Simulation summary

Calculations on an In atom (bonded to 5 O; 3.90 Å from the defect) at an O vacancy (charge +2; the missing O was bonded to 1 In and 3 Zn; nearest metals Zn at 2.3 Å, Zn at 2.3 Å, Zn at 2.5 Å, In at 2.5 Å and Zn at 3.0 Å) in amorphous oxide of In and Zn in the atomic ratio 1:1 with DFT (r2SCAN) (remark: such values missed their lab check, which had only other elements; a learned potential made the glass) yield a ¹¹⁵In NQCC (C_Q) of 121 MHz and an electric field gradient asymmetry parameter of 0.81.
Calculations on an In atom (bonded to 5 O at 2.04 to 2.27 Å) in low-density a-InGaZnO4 (ρ = 4.75 g/cm³) (non-defective cell, melt-quench realization 3) with LAK on r2SCAN geometries (remark: such values missed their lab check, which had only other elements; a learned potential made the glass) yield a ¹¹⁵In NQCC (C_Q) of -138 MHz.
Calculations on an In atom (bonded to 6 O at 2.13 to 2.32 Å) in amorphous phase of In-Ga-Zn-O with 2:1:1 cation stoichiometry (non-defective cell, melt-quench realization 6) with LAK on r2SCAN geometries (remark: such values missed their lab check, which had only other elements; a learned potential made the glass) yield a ¹¹⁵In NQCC (C_Q) of 146 MHz.
With LAK on r2SCAN geometries, we obtain for an In atom (bonded to 7 O; to 6 O without the defect; 3.93 Å from the defect) at an O vacancy holding two H (charge 0; as two H on metals; the missing O was bonded to 4 In; nearest metals In at 2.1 Å, In at 2.2 Å, In at 2.7 Å, In at 3.0 Å and In at 3.5 Å) in amorphous oxide of In and Zn in the atomic ratio 2:1 (remark: such values missed their lab check, which had only other elements; a learned potential made the glass; the structure isn't a minimum in HSE06) a ¹¹⁵In NQCC (C_Q) of -170 MHz.
With HSE06 on r2SCAN geometries, we obtain for an In atom (bonded to 6 O; 2.52 Å from the defect) at interstitial H (charge -1; as a hydroxyl; nearest metals Zn at 2.4 Å, In at 2.5 Å, In at 2.6 Å, In at 2.9 Å and In at 3.1 Å) in amorphous phase of In-Ga-Zn-O with 5:1:3 cation stoichiometry (remark: such values missed their lab check, which had only other elements; a learned potential made the glass; it may ionize in a larger cell; metals trap two of the electrons, and in HSE06 such forms are almost never as stable as charge +1; includes a lasting rearrangement of the glass; the sign means little, as η is near 1) a ¹¹⁵In NQCC (C_Q) of -102 MHz.
Calculations on an In atom (bonded to 6 O; 3.58 Å from the defect) at interstitial H (charge -1; as H on metal; nearest metals In at 1.8 Å, In at 2.1 Å, Ga at 3.3 Å, Zn at 3.4 Å and In at 3.6 Å) in amorphous phase of In-Ga-Zn-O with 2:2:1 cation stoichiometry with DFT (r2SCAN) (remark: such values missed their lab check, which had only other elements; a learned potential made the glass; usually not the lowest form at this charge) yield a ¹¹⁵In NQCC (C_Q) of -258 MHz and an electric field gradient asymmetry parameter of 0.45.
Calculations on an In atom (bonded to 6 O; 2.74 Å from the defect) (the lower in coupling of 2 such) at interstitial H (charge -1; as a hydroxyl; nearest metals Zn at 2.4 Å, Ga at 2.5 Å, In at 2.7 Å, In at 2.7 Å and In at 2.7 Å) in amorphous In-Ga-Zn oxide (In:Ga:Zn = 2:1:3) with LAK on r2SCAN geometries (remark: such values missed their lab check, which had only other elements; a learned potential made the glass; metals trap two of the electrons, and in HSE06 such forms are almost never as stable as charge +1; includes a lasting rearrangement of the glass) yield a ¹¹⁵In NQCC (C_Q) of -206 MHz.
With DFT (r2SCAN), we obtain for an In atom (bonded to 6 O at 2.10 to 2.30 Å) in amorphous In-Ga-Zn oxide (In:Ga:Zn = 3:1:2) (defect-free, quenched sample 7) (remark: such values missed their lab check, which had only other elements; a learned potential made the glass) a ¹¹⁵In NQCC (C_Q) of 158 MHz and an electric field gradient asymmetry parameter of 0.70.
With LAK on r2SCAN geometries, we obtain for an In atom (neighbours O at 2.05, 2.07, 2.17, 2.23 and 2.29 Å; nearest metal Zn at 3.08 Å; 2.73 Å from the defect) at interstitial H (charge +1; as a hydroxyl; nearest metals Zn at 2.4 Å, In at 2.5 Å, In at 2.6 Å, In at 2.7 Å and In at 2.7 Å) in amorphous In-Ga-Zn oxide (In:Ga:Zn = 4:1:1) (remark: such values missed their lab check, which had only other elements; a learned potential made the glass) a ¹¹⁵In NQCC (C_Q) of 317 MHz and an electric field gradient asymmetry parameter of 0.88.
Calculations on an In atom (bonded to 5 O; 3.67 Å from the defect) at interstitial H (charge -1; as H on metal; nearest metals Zn at 1.5 Å, In at 2.0 Å, In at 3.3 Å, Zn at 3.6 Å and In at 3.7 Å) in amorphous phase of In-Ga-Zn-O with 1:1:2 cation stoichiometry with LAK on r2SCAN geometries (remark: such values missed their lab check, which had only other elements; a learned potential made the glass; usually not the lowest form at this charge; includes a lasting rearrangement of the glass) yield a ¹¹⁵In NQCC (C_Q) of -125 MHz.
Calculations on an In atom (bonded to 5 O and 1 H; to 6 O without the defect; 1.94 Å from the defect) at an O vacancy holding two H (charge 0; as two H on metals; the missing O was bonded to 1 In and 2 Ga; nearest metals Ga at 1.9 Å, Ga at 2.0 Å, In at 2.3 Å, In at 3.2 Å and Ga at 3.2 Å) in amorphous In-Ga oxide (In:Ga = 3:1) with DFT (r2SCAN) (remark: such values missed their lab check, which had only other elements; a learned potential made the glass) yield a ¹¹⁵In NQCC (C_Q) of -169 MHz and an electric field gradient asymmetry parameter of 0.84.
Calculations on an In atom (bonded to 6 O at 2.03 to 2.30 Å) in amorphous In-Zn oxide (In:Zn = 5:1) (defect-free, quenched sample 1) with HSE06 on r2SCAN geometries (remark: such values missed their lab check, which had only other elements; a learned potential made the glass) yield a ¹¹⁵In NQCC (C_Q) of -276 MHz.
With DFT (r2SCAN), we obtain for an In atom (bonded to 5 O at 2.06 to 2.19 Å) in amorphous phase of In-Ga-Zn-O with 3:1:1 cation stoichiometry (non-defective cell, melt-quench realization 1) (remark: such values missed their lab check, which had only other elements; a learned potential made the glass; the sign means little, as η is near 1) a ¹¹⁵In NQCC (C_Q) of -103 MHz and an electric field gradient asymmetry parameter of 0.98.
With DFT (r2SCAN), we obtain for an In atom (bonded to 6 O; 2.81 Å from the defect) at interstitial H (charge +1; as a hydroxyl; nearest metals In at 2.6 Å, In at 2.7 Å, In at 2.8 Å, Ga at 3.0 Å and In at 3.2 Å) in amorphous phase of In-Ga-Zn-O with 10:1:1 cation stoichiometry (remark: such values missed their lab check, which had only other elements; a learned potential made the glass) a ¹¹⁵In NQCC (C_Q) of -133 MHz and an electric field gradient asymmetry parameter of 0.56.
With LAK on r2SCAN geometries, we obtain for an In atom (bonded to 6 O; 3.87 Å from the defect) at an O vacancy (charge 0; the missing O was bonded to 1 In, 1 Ga and 1 Zn; nearest metals In at 1.1 Å, Zn at 1.8 Å, Ga at 2.9 Å, Zn at 3.1 Å and Zn at 3.3 Å) in amorphous In-Ga-Zn oxide (In:Ga:Zn = 1:1:4) (remark: such values missed their lab check, which had only other elements; a learned potential made the glass) a ¹¹⁵In NQCC (C_Q) of 138 MHz.
Calculations on an In atom (bonded to 5 O; 3.80 Å from the defect) at an O vacancy holding one H (charge -1; as H on metal; the missing O was bonded to 2 In and 2 Zn; nearest metals Zn at 1.9 Å, In at 2.1 Å, In at 2.1 Å, Zn at 2.5 Å and In at 3.2 Å) in amorphous In-Ga-Zn oxide (In:Ga:Zn = 5:1:6) with HSE06 on r2SCAN geometries (remark: such values missed their lab check, which had only other elements; a learned potential made the glass; it may ionize in a larger cell; metals trap two of the electrons, and in HSE06 such forms are almost never as stable as charge +1) yield a ¹¹⁵In NQCC (C_Q) of -320 MHz.
With HSE06 on r2SCAN geometries, we obtain for an In atom (bonded to 6 O; to 5 O without the defect; 3.86 Å from the defect) at interstitial H (charge -1; as a hydroxyl; nearest metals In at 2.4 Å, In at 2.5 Å, In at 2.6 Å, In at 2.8 Å and In at 3.1 Å) in amorphous In2O3 (a-In2O3) (remark: such values missed their lab check, which had only other elements; a learned potential made the glass; the structure isn't a minimum in HSE06; metals trap two of the electrons, and in HSE06 such forms are almost never as stable as charge +1; includes a lasting rearrangement of the glass; the sign means little, as η is near 1) a ¹¹⁵In NQCC (C_Q) of 183 MHz.
Calculations on an In atom (with a share of the trapped electrons; neighbours O at 2.23, 2.23, 2.24 and 2.38 Å; nearest metal In at 2.81 Å; 4.25 Å from the defect) at interstitial H (charge -1; as a hydroxyl; nearest metals Zn at 2.3 Å, Ga at 2.5 Å, In at 2.7 Å, In at 2.7 Å and In at 2.7 Å) in amorphous phase of In-Ga-Zn-O with 3:2:1 cation stoichiometry with HSE06 on r2SCAN geometries (remark: such values missed their lab check, which had only other elements; a learned potential made the glass; it may ionize in a larger cell; metals trap two of the electrons, and in HSE06 such forms are almost never as stable as charge +1; includes a lasting rearrangement of the glass; the sign means little, as η is near 1) yield a ¹¹⁵In NQCC (C_Q) of -282 MHz and an electric field gradient asymmetry parameter of 0.95.
Calculations on an In atom (bonded to 5 O at 2.04 to 2.25 Å) in amorphous phase of In-Ga-Zn-O with 1:3:6 cation stoichiometry (non-defective cell, melt-quench realization 4) with HSE06 on r2SCAN geometries (remark: such values missed their lab check, which had only other elements; a learned potential made the glass) yield a ¹¹⁵In NQCC (C_Q) of 257 MHz.
Calculations on an In atom (bonded to 6 O; 3.79 Å from the defect) at an O vacancy holding one H (charge +1; as H on metal; the missing O was bonded to 1 In and 2 Ga; nearest metals Ga at 1.8 Å, In at 2.2 Å, Ga at 2.9 Å, Ga at 3.4 Å and Ga at 3.6 Å) in amorphous phase of In-Ga-Zn-O with 2:3:1 cation stoichiometry with DFT (r2SCAN) (remark: such values missed their lab check, which had only other elements; a learned potential made the glass; includes a lasting rearrangement of the glass) yield a ¹¹⁵In NQCC (C_Q) of -222 MHz and an electric field gradient asymmetry parameter of 0.33.
With HSE06 on r2SCAN geometries, we obtain for an In atom (bonded to 6 O; 3.48 Å from the defect) at interstitial H (charge -1; as H on metal; nearest metals In at 1.8 Å, Ga at 2.2 Å, Ga at 2.7 Å, Zn at 3.1 Å and In at 3.1 Å) in amorphous phase of In-Ga-Zn-O with 1:2:1 cation stoichiometry (remark: such values missed their lab check, which had only other elements; a learned potential made the glass; usually not the lowest form at this charge) a ¹¹⁵In NQCC (C_Q) of 105 MHz.